| compound | theory | remark | result |
|---|---|---|---|
| the reaction Ti(Cp)* → Ti(cyclo[CCHCHCHCH])* + H* on Si/Ti-terminated C54-TiSi2(131) (axes a < b < c) | harmonic transition-state theory on r²SCAN+rVV10//rev-vdW-DF2 | the same calculation in rev-vdW-DF2 missed its lab check on barriers | log10 of the forward rate constant in s⁻¹ (200 °C) 2.9; log10 of the forward rate constant in s⁻¹ (300 °C) 4.7; log10 of the forward rate constant in s⁻¹ (400 °C) 5.9; log10 of the backward rate constant in s⁻¹ (300 °C, per site at unit coverages) 8.7 |
| gas-phase dissociative ionization e⁻ + Hf(NMe2)2(OH)2 → Hf(NMe2)2(OH)⁺ + OH + 2 e⁻ | r²SCAN-D4//ωB97X-D3(BJ) | not checked against measurements | thermochemical threshold energy at 0 K 11.14 eV |